First-principles data

CH3 adsorbed on Ru(0001) precovered with 9.8 CO per nm², 1.02 nm² cell by rev-vdW-DF2 → Bader charge on the adsorbate (net) -0.18 e, adsorption-induced work function change -0.15 eV, maximum harmonic vibrational wavenumber of the adsorbate 2894 cm^-1
ordered GeSe0.25S0.75 (P-1), chromium atom occupying a germanium lattice site, an ordered alloy, on the 2i site with 2 S + 1 Se neighbours at a mean 2.48 Å by r2SCAN+rVV10 → unpaired electron count at charge +1 3, unpaired electron count at charge 0 4, unpaired electron count at charge -1 5, local magnetic moment on the Cr atom in charge state +1, within its PAW sphere 2.92 μB, local magnetic moment on the Cr atom in charge state 0, within its PAW sphere 3.33 μB, local magnetic moment on the Cr atom in charge state -1, within its PAW sphere 3.58 μB
amorphous ZrO2 capacitor with TiN(001) electrodes and 5.2 excess O atoms per nm², O atom (bonded to 2 Zr at 1.96 to 2.11 Å with an angle of 120°; 1.4 Å from the defect's centre; 4.3 Å into the amorphous ZrO2 from the electrode's outer plane) at an O vacancy (4.1 Å into the amorphous ZrO2 from the electrode's outer plane) in a stack by PBEsol ΔSCF on r2SCAN geometries (remark: atoms' shifts narrowly missed their lab check; one small model of the interface; includes a wider rearrangement of the stack; atoms move off their sites; a lower structure may be missing; the shift's zero is unsure by a few tenths of an eV) → O 1s binding energy shift with respect to the average in defect-free amorphous ZrO2 at 3–5.5 Å from the metal 0.14 eV, initial-state contribution to the O 1s core-level shift relative to the average line 3 to 5.5 Å from the metal in defect-free amorphous ZrO2 0.28 eV, final-state binding-energy shift ΔE_final of O 1s w.r.t. the site average in pristine a-ZrO2 at a distance of 3 to 5.5 Å from the metal -0.14 eV
α-Ga2O3 (R-3c) with Sn/(Sn+Ga) = 6.25% (2.6×10²¹ cm⁻³), periodic array of neutral dopants, at the undoped r2SCAN lattice, no spin-orbit coupling by LAK on r2SCAN geometries (remark: the same calculation in HSE06 missed its lab check) → optical effective mass m*_opt from rigidly filling the undoped host's conduction band with as many electrons 0.533 m0, unscreened intraband plasma energy ħω_p of the dopant-free host with the Fermi level rigidly shifted to the same electron density 2.59 eV